compound	symmetry	case	method	remark	result
monoclinic hafnium(IV) oxide	P2₁/c	vacancy–La defect pair (V(O)–La(Hf)), O site with Hf coordination number 3 and average bond distance 2.08 Å, supercell moment 0 μB for charge +1, 1 μB for charge 0	HSE	the host also self-traps holes; such energies were too low in their lab check	vertical emission energy if radiative (hole capture at charge 0) 2.74 eV; vertical photoionization energy (hole release from charge +1) 5.23 eV
fluorinated silicate glass (SiOF) containing 7 at.% F (Si₃₆F₈O₆₈ cell)	-	reaction Si-O + HF → Si-F + H-O of one molecule with one Si-O bond, one site picked for a low-lying product, d(Si–O) = 1.63 Å, ∠Si–O–Si = 123°, attacked Si bound to 4 O, leaving O to 2 Si	r²SCAN+rVV10	this method missed its lab check on reaction energies; the glass is a bond-switching model	free energy of reaction (each gas at 1 bar, 25 °C) -0.19 eV; free energy of reaction (each gas at 1 bar, 400 °C) 0.36 eV; free energy of reaction (each gas at 1 bar, 900 °C) 1.07 eV
a free-standing (110) film of 8 cation layers cut from monoclinic (P21/c) ZrO2	-	with 1 × (O replaced by NH) on each face per 39 Å² cell	HSE06 on r²SCAN+rVV10 geometries	this method missed its lab check; sensitive to the arrangement of H; the k-mesh can miss a band edge	ionisation energy (from the bulk band edge, mean of both faces) 6.47 eV
Ge-doped monoclinic Hf₀.₂₅Zr₀.₇₅O₂ (P21/c) with 6.25% of cation sites substituted	-	0 GPa, Zr₂₃Hf₇Ge₂O₆₄ quasirandom supercell, single configuration	DFT-LDA	-	mean static permittivity (at fixed strain) 18.9; lowest principal static permittivity (at fixed strain) 15.8; middle principal static permittivity (at fixed strain) 19.5; highest principal static permittivity (at fixed strain) 21.5